DFT results

| compound | case | method | remark | result |
|---|---|---|---|---|
| Si(111), with one H on each top Si atom | etch step (*Si)GeH3 + H(g) → *Si• + GeH4(g) (H• breaking the last Ge-Si back bond, from the Ge side), 1.15 nm² cell | r2SCAN+rVV10 | not checked against measurements | adsorption energy E_ads before reaction (negative = exothermic) -0.06 eV; energy of the separated products relative to the separated reactants -0.83 eV; final-state energy relative to the separated reactants (products still adsorbed) -1.01 eV; energy required to desorb the volatile reaction product 0.18 eV |
| hydroxylated α-cristobalite SiO2(101) (4.9 OH/nm², single silanols) | etch step (*O)3Si(NH2) + HF(g) → (*O)2SiF(NH2) + *OH (HF breaking the Si-O back bond), periodic slab with a lateral area of 1.63 nm² | r2SCAN+rVV10 | not checked against measurements | adsorption energy E_ads before reaction (negative = exothermic) -0.87 eV; ΔE_rxn from isolated reactants to product 0.16 eV; ΔE_r for the best of the sites examined (separated reactants to product) -0.45 eV |